DFT results

We ran GGA-PBEsol on tetragonal Be2Pd2Sc (I4/mmm, tetragonal) and found that its density is 6.62 g/cm³ and its states at Fermi level is 0.40 per eV per atom. We ran r²SCAN on rhombohedral N6Pa4S (R-3m, rhombohedral) and found that its density is 10.25 g/cm³, its energy above competing phases is -37 meV/atom and its cohesive energy is 7.21 eV/atom. We ran r²SCAN on orthorhombic Ga2LiO6Sb (Pmn2_1, orthorhombic) and found that its density is 5.85 g/cm³, its energy above competing phases is 34 meV/atom and its cohesive energy is 4.63 eV/atom. We ran r²SCAN on hexagonal GePdTi (P-62m, hexagonal) and found that its density is 8.08 g/cm³, its energy above competing phases is 30 meV/atom, its cohesive energy is 4.93 eV/atom and its states at Fermi level is 0.36 per eV per atom. When tetragonal Na4O5W (I4, tetragonal) is calculated with r²SCAN, the density is 4.76 g/cm³, the energy above competing phases is 26 meV/atom and the cohesive energy is 4.80 eV/atom. When Bi2HgS4 (C2/m) is measured, the density is 7.02 g/cm³ (grumiplucite, calculated from X-ray cell). When grumiplucite (Bi2HgS4) (C2/m) is calculated with r²SCAN, the density is 6.75 g/cm³, the energy above competing phases is -15 meV/atom and the cohesive energy is 2.80 eV/atom. We ran r²SCAN on tetragonal Al3BeLi4 (P-4m2, tetragonal) and found that its density is 1.69 g/cm³, its cohesive energy is 2.74 eV/atom and its states at Fermi level is 0.172 per eV per atom. We ran r²SCAN on orthorhombic Cu2GaZn (Pmmn, orthorhombic) and found that its density is 8.52 g/cm³, its energy above competing phases is 19 meV/atom, its cohesive energy is 3.12 eV/atom and its states at Fermi level is 0.22 per eV per atom. When O3SrTe (phase not stated) is measured, the density is 4.82 g/cm³. We ran r²SCAN on orthorhombic O3SrTe (Ama2, orthorhombic) and found that its density is 5.26 g/cm³, its energy above competing phases is 37 meV/atom and its cohesive energy is 4.59 eV/atom. We ran r²SCAN on Na4Mg5Se5Cl4 (Pmmn) and found that its density is 3.28 g/cm³, its energy above competing phases is 26 meV/atom and its cohesive energy is 3.43 eV/atom. Measurements on KSb (P21/c) find a density of 3.52 g/cm³ (X-ray). We ran r2SCAN+rVV10 on monoclinic KSb (P2_1/c, monoclinic) and found that its density is 3.56 g/cm³, its energy above competing phases is -42 meV/atom and its cohesive energy is 2.43 eV/atom. As measured, O6PbV2 (Pnma) has a density of 5.88 g/cm³. We ran r²SCAN on monoclinic O6PbV2 (C2/m, monoclinic) and found that its density is 4.90 g/cm³, its energy above competing phases is 16 meV/atom and its cohesive energy is 5.53 eV/atom. When trigonal F6Na3Tl (P-3c1, trigonal) is calculated with r²SCAN, the density is 4.47 g/cm³ and the cohesive energy is 3.66 eV/atom. When LaC8 (Fmmm) is calculated with r²SCAN, the density is 3.91 g/cm³, the energy above competing phases is 40 meV/atom, the cohesive energy is 7.29 eV/atom and the states at Fermi level is 0.15 per eV per atom. When cubic InMgPt (F-43m, cubic) is calculated with GGA-PBEsol, the density is 8.89 g/cm³ and the states at Fermi level is 0.45 per eV per atom. When orthorhombic ClSeY (Pmmn, orthorhombic) is calculated with vdW-DF-cx, the density is 3.98 g/cm³. When cubic CeCl6Cs2 (Fm-3m, cubic) is calculated with r2SCAN+rVV10, the density is 3.55 g/cm³, the energy above competing phases is 8 meV/atom and the cohesive energy is 3.95 eV/atom. Experiment gives AgTaS3 (phase not stated) a density of 6.82 g/cm³ (orthorhombic, layered). When AgTaS3 (Cmcm) is calculated with r2SCAN+rVV10, the density is 6.97 g/cm³, the energy above competing phases is -31 meV/atom and the cohesive energy is 4.96 eV/atom. When trigonal ReTa2 (P-3m1, trigonal) is calculated with r²SCAN, the density is 18.20 g/cm³, the cohesive energy is 8.11 eV/atom and the states at Fermi level is 0.48 per eV per atom. We ran r²SCAN on Y2MgCdPb2 (Immm) and found that its density is 7.65 g/cm³, its energy above competing phases is -12 meV/atom and its states at Fermi level is 0.27 per eV per atom. Measurements on FLi (Fm-3m) find a density of 2.64 g/cm³ (NaCl type) and a cohesive energy of 4.45 eV per atom (from formation heats). When cubic FLi (Fm-3m, cubic) is calculated with r²SCAN, the density is 2.71 g/cm³, the energy above competing phases is -764 meV/atom and the cohesive energy is 4.40 eV/atom. When monoclinic AsIO4 (C2/c, monoclinic) is calculated with r2SCAN+D4, the density is 4.75 g/cm³ and the energy above competing phases is 44 meV/atom. We ran r²SCAN on tetragonal AlHgMg2 (P4/mmm, tetragonal) and found that its density is 5.77 g/cm³, its energy above competing phases is 114 meV/atom, its cohesive energy is 1.92 eV/atom and its states at Fermi level is 0.32 per eV per atom. When trigonal LaTh2 (P-3m1, trigonal) is calculated with r²SCAN, the density is 10.09 g/cm³, the energy above competing phases is 29 meV/atom, the cohesive energy is 5.24 eV/atom and the states at Fermi level is 1.46 per eV per atom. When Sr3As10P4 (P21/c) is calculated with r2SCAN+rVV10, the density is 4.37 g/cm³, the energy above competing phases is 47 meV/atom and the cohesive energy is 3.47 eV/atom. We ran r²SCAN on orthorhombic AgLiO2 (Pnma, orthorhombic) and found that its density is 5.43 g/cm³, its energy above competing phases is 75 meV/atom and its cohesive energy is 3.36 eV/atom. When rhombohedral CF4La2N2 (R-3m, rhombohedral) is calculated with r²SCAN, the density is 4.93 g/cm³, the energy above competing phases is 44 meV/atom and the cohesive energy is 6.19 eV/atom. When orthorhombic BBeHf (Pmmm, orthorhombic) is calculated with r²SCAN, the density is 9.73 g/cm³, the cohesive energy is 6.07 eV/atom and the states at Fermi level is 0.371 per eV per atom. We ran r²SCAN on rhombohedral Li5NaSn2 (R-3m, rhombohedral) and found that its density is 3.21 g/cm³, its energy above competing phases is 26 meV/atom, its cohesive energy is 2.31 eV/atom and its states at Fermi level is 0.37 per eV per atom. In experiments on HfN (Fm-3m), the density is 13840 kg/m³ and the cohesive energy is 7.99 eV per atom (NaCl type). When rocksalt HfN is calculated with r2SCAN+rVV10, the density is 13.89 g/cm³, the energy above competing phases is 38 meV/atom, the cohesive energy is 7.71 eV/atom and the states at Fermi level is 0.30 per eV per atom. When tetragonal AsSSc (P4/nmm, tetragonal) is calculated with r²SCAN, the density is 4.62 g/cm³, the energy above competing phases is 59 meV/atom, the cohesive energy is 4.80 eV/atom and the states at Fermi level is 0.08 per eV per atom. When SbAsO3 (Cc) is calculated with rev-vdW-DF2, the density is 4.82 g/cm³ and the energy above competing phases is 11 meV/atom.